With MACE-MPA-0 (machine-learned potential), we obtain for CaBiO2Br [C2/m] an average volume per atom of 20 Å³ per atom.
With PET-OMAD-S (machine-learned potential), we obtain for CdZn5S5Se [P3m1] a C44 of 24.09 GPa, a Poisson's ratio ν_H in the Hill approximation of 0.319, a polycrystalline longitudinal elastic wave velocity v_l of 4.879 km s⁻¹, a transverse elastic wave velocity in the polycrystal of 2.517 km s⁻¹ and a θ_D from the mean sound velocity of 305.9 K.
Calculations on Sn3Br4I2 [P-3m1] (ε_biax = -1% in the (0001) plane) with ωB97X yield a calculated E_gap of 6.5 eV.
With CHGNet 0.3.0 (machine-learned potential), we obtain for the manganese germanide MnGe2 [I4/mcm] an average volume per atom of 15 Å³ per atom.